| formula | space group | case | functional | remark | result |
|---|---|---|---|---|---|
| cubic BiInIr | F-43m, #216 | (110)-oriented surface, 6.8 Å thick film | LDA | - | density of states within about 0.2 eV of the Fermi level 0.647 states/eV per atom |
| silver | - | (111)-oriented film, approx. thickness 10 Å, Au instead of the outermost Ag | GGA-PBEsol | doubtful | density of states within about 0.2 eV of the Fermi level 0.291 states/eV per atom |
| B2 MgAu | Pm-3m | (110) surface, 11.5 Å film | LDA | - | density of states within about 0.2 eV of the Fermi level 0.334 states/eV per atom |
| rhombohedral As2Mo2O | R-3m, #166 | - | GGA-PBE | - | density of states within about 0.2 eV of the Fermi level 0.715 states/eV per atom |
| tetragonal N2NbTi | I4_1/amd, #141 | - | GGA-PBEsol | - | density of states within about 0.2 eV of the Fermi level 0.438 states/eV per atom |
| hexagonal nickel selenide | P6_3/mmc, #194 | (10-10)-oriented surface, 6.3 Å thick film | GGA-PBE | - | density of states within about 0.2 eV of the Fermi level 0.680 states/eV per atom |
| orthorhombic SnTi3 | Cmcm, #63 | (001)-oriented surface, 9.5 Å thick film | GGA-PBE | - | density of states within about 0.2 eV of the Fermi level 1.434 states/eV per atom |
| orthorhombic AsGaIn2Sb2 | Imm2, #44 | (010)-oriented surface, 11.4 Å thick film | GGA-PBEsol | doubtful | density of states within about 0.2 eV of the Fermi level 0.447 states/eV per atom |
| rhombohedral GaPtSrZn | R3m, #160 | (11-20)-oriented surface, 6.5 Å thick film | GGA-PBEsol | - | density of states within about 0.2 eV of the Fermi level 0.385 states/eV per atom |
| copper | - | (110)-oriented film, thickness: approx. 8 Å | GGA-PBEsol | doubtful | density of states within about 0.2 eV of the Fermi level 0.386 states/eV per atom |
| rock-salt hafnium nitride | - | (001)-oriented surface, 11.4 Å thick film | LDA | - | density of states within about 0.2 eV of the Fermi level 0.291 states/eV per atom |
| VNiSi | F-43m | - | GGA-PBEsol | - | density of states within about 0.2 eV of the Fermi level 1.327 states/eV per atom; mean Fermi velocity 1.419 10⁵ m/s; spin polarisation near the Fermi level 78.58 %; shear modulus (Hill average) 80.11 GPa; Young's modulus (Hill average) 209.8 GPa; elastic constant C11 269.7 GPa |
| hexagonal niobium diselenide | P6_3/mmc, #194 | - | r2SCAN+rVV10 | - | density of states within about 0.2 eV of the Fermi level 0.885 states/eV per atom |
| rhombohedral nickel monoaluminide | R-3m, #166 | (10-10)-oriented surface, 5.5 Å thick film | GGA-PBEsol | - | density of states within about 0.2 eV of the Fermi level 0.716 states/eV per atom |
| monoclinic AuCa6Mg | C2/m, #12 | - | GGA-PBE | - | density of states within about 0.2 eV of the Fermi level 1.159 states/eV per atom |
| NbZn3 | - | (111) film, about 9 Å thick, with Cd for the outermost Zn | GGA-PBE | - | density of states within about 0.2 eV of the Fermi level 0.711 states/eV per atom |
| niobium disilicide | - | (0001)-oriented film, approx. thickness 13 Å, Hf instead of the outermost Nb | GGA-PBE | - | density of states within about 0.2 eV of the Fermi level 0.572 states/eV per atom |
| manganese aluminum germanide | - | (100)-oriented film, thickness: approx. 8 Å | RPBE | - | density of states within about 0.2 eV of the Fermi level 0.523 states/eV per atom; spin polarisation near the Fermi level -8.31 %; largest spin moment on one atom 3.077 μB |
| Tc | Fm-3m | (001) surface, 15.5 Å film | GGA-PBE | - | density of states within about 0.2 eV of the Fermi level 1.163 states/eV per atom |
| rhombohedral AgCu3Pt | R3m, #160 | - | GGA-PBE | - | density of states within about 0.2 eV of the Fermi level 0.348 states/eV per atom |
| orthorhombic CN2Nb2Zr | Immm, #71 | (010)-oriented surface, 9.0 Å thick film | r²SCAN | doubtful: the k-mesh, or the interpolation on it, may be too coarse | density of states within about 0.2 eV of the Fermi level 0.420 states/eV per atom |
| Ge2NiPd | - | (100)-oriented film, about 9 Å thick, orientation given in the ordered crystal's axes, with iridium in place of the outermost nickel | r²SCAN | - | density of states within about 0.2 eV of the Fermi level 0.460 states/eV per atom |
| Ta5NbN6 | P-62m | (10-10) surface, 13.5 Å film | rev-vdW-DF2 | - | density of states within about 0.2 eV of the Fermi level 0.300 states/eV per atom |
| orthorhombic BCo2PW2 | Pmn2_1, #31 | (010)-oriented surface, 5.8 Å thick film | GGA-PBE | - | density of states within about 0.2 eV of the Fermi level 1.040 states/eV per atom |
| hexagonal CoCu | P-6m2, #187 | (11-20)-oriented surface, 4.9 Å thick film | GGA-PBEsol | - | density of states within about 0.2 eV of the Fermi level 1.117 states/eV per atom; largest spin moment on one atom 1.864 μB |
| orthorhombic B2FeNi | Pmn2_1, #31 | - | GGA-PBEsol | doubtful | density of states within about 0.2 eV of the Fermi level 0.285 states/eV per atom |
| rock-salt NbC | Fm-3m | (001) surface, 6.7 Å film | GGA-PBE | - | density of states within about 0.2 eV of the Fermi level 0.411 states/eV per atom |
| tantalum hemicarbide | - | (10-10)-oriented film, approx. thickness 11 Å, W instead of the outermost Ta | GGA-PBE | - | density of states within about 0.2 eV of the Fermi level 0.573 states/eV per atom |
| 1T'-molybdenum ditelluride | - | 2D slab, number of layers: 1 | PBE+D2 | - | density of states within about 0.2 eV of the Fermi level 0.259 states/eV per atom |
| orthorhombic iron monoboride | Pnma, #62 | (001)-oriented surface, 7.9 Å thick film | GGA-PBEsol | - | density of states within about 0.2 eV of the Fermi level 0.665 states/eV per atom; spin polarisation near the Fermi level -46.90 %; largest spin moment on one atom 1.788 μB |
| AgIn | - | (100)-oriented film, slab thickness of about 7 Å, surface indexed in the ordered cell | r²SCAN | - | density of states within about 0.2 eV of the Fermi level 0.395 states/eV per atom |
| L12 Ag3Mg | Pm-3m, #221 | (111)-oriented surface, 4.7 Å thick film | r2SCAN+D4 | - | density of states within about 0.2 eV of the Fermi level 0.334 states/eV per atom |